First-principles data

[r2SCAN+D3(BJ)] orthorhombic InB₇P₈ (Pmm2, no. 25): a-axis lattice constant = 3.262 Å, cell parameter along the b axis = 7.194 Å, cell parameter along the c axis = 11.69 Å, mass per unit volume = 2.652 g cm⁻³, nearest-neighbor distance averaged over all atoms = 1.878 Å, shortest bond length from B to its first coordination sphere = 1.772 Å
[DFT-LDA] orthorhombic Ta₂VC₃ (Immm, no. 71), (100) in-plane biaxial strain of -0.75%: a-axis lattice constant = 3.073 Å, cell parameter along the b axis = 4.299 Å, cell parameter along the c axis = 9.080 Å, mass per unit volume = 12.43 g cm⁻³, nearest-neighbor distance averaged over all atoms = 2.137 Å, shortest bond length from Ta to its first coordination sphere = 2.150 Å
[DFT (PBEsol)] tetragonal WMoGeSi₃ (P4mm, no. 99): a-axis lattice constant = 3.227 Å, cell parameter along the c axis = 7.921 Å, mass per unit volume = 8.792 g cm⁻³, nearest-neighbor distance averaged over all atoms = 2.596 Å
[DFT (PBEsol)] PbGe2SiO8 (P3m1): a-axis lattice constant = 5.708 Å, cell parameter along the c axis = 9.544 Å, mass per unit volume = 3.135 g cm⁻³, nearest-neighbor distance averaged over all atoms = 1.700 Å
[PBE+D3(BJ)] rhombohedral Ga₄TeSe₂S (R3m, no. 160): a-axis lattice constant = 3.814 Å, cell parameter along the c axis = 47.47 Å, mass per unit volume = 4.968 g cm⁻³, nearest-neighbor distance averaged over all atoms = 2.466 Å, shortest bond length from S to its first coordination sphere = 2.413 Å, d_max from S to its first coordination shell = 2.413 Å
[DFT (PBE)] tetragonal TbMn₄Al₈ (I4/mmm, no. 139): a-axis lattice constant = 8.842 Å, cell parameter along the c axis = 5.032 Å
[DFT (PBE)] tetragonal Ca₂ZrTiO₆ (P4/mmm, no. 123), under an applied pressure of 6 GPa: a-axis lattice constant = 3.989 Å, cell parameter along the c axis = 7.910 Å, mass per unit volume = 4.160 g cm⁻³, nearest-neighbor distance averaged over all atoms = 2.104 Å, shortest bond length from Ti to its first coordination sphere = 1.884 Å, d_max from Ti to its first coordination shell = 1.994 Å
[DFT (PBEsol)] CoPd (P3m1): a-axis lattice constant = 2.645 Å, cell parameter along the c axis = 16.79 Å, mass per unit volume = 10.80 g cm⁻³, nearest-neighbor distance averaged over all atoms = 2.538 Å, shortest bond length from Pd to its first coordination sphere = 2.575 Å, d_max from Pd to its first coordination shell = 2.817 Å
[DFT (PBE)] trigonal HfZrTi₂W₈ (P3m1, no. 156), (0001) in-plane biaxial strain of -1.2%: a-axis lattice constant = 5.318 Å, cell parameter along the c axis = 8.709 Å, mass per unit volume = 14.29 g cm⁻³, nearest-neighbor distance averaged over all atoms = 2.778 Å, shortest bond length from Hf to its first coordination sphere = 3.119 Å, d_max from Hf to its first coordination shell = 3.304 Å
[DFT (PBE)] Ta₂GaC MAX phase, uniaxial [0001] strain of +1%: a-axis lattice constant = 3.111 Å, cell parameter along the c axis = 13.76 Å, mass per unit volume = 12.77 g cm⁻³, nearest-neighbor distance averaged over all atoms = 2.348 Å, shortest bond length from C to its first coordination sphere = 2.184 Å, d_max from C to its first coordination shell = 2.184 Å [experiment: unstrained Ta2GaC (MAX phase, P63/mmc): a = 3.1, c = 13.57 Å; unstrained Ta2GaC (P63/mmc): density 13.05 g/cm³ (theoretical density from lattice parameters)]
[DFT (PBEsol)] rhombohedral Li₂NbBiSe₆ (R-3, no. 148), under an applied pressure of 6 GPa: a-axis lattice constant = 6.079 Å, cell parameter along the c axis = 18.68 Å, mass per unit volume = 6.579 g cm⁻³, nearest-neighbor distance averaged over all atoms = 2.561 Å, shortest bond length from Nb to its first coordination sphere = 2.530 Å, d_max from Nb to its first coordination shell = 2.530 Å
[DFT (PBEsol)] orthorhombic Sn₂SbNbO₆ (Pmm2, no. 25): a-axis lattice constant = 3.982 Å, cell parameter along the b axis = 5.633 Å, cell parameter along the c axis = 6.637 Å, mass per unit volume = 6.114 g cm⁻³, nearest-neighbor distance averaged over all atoms = 2.030 Å